Ti2Pt2GaBi (space group I-42d), (112) slab, top layer half a plane of Ti, then Ti and Pt, from the bulk band edges | r2SCAN meta-GGA | CBM depth below vacuum 2.81 eV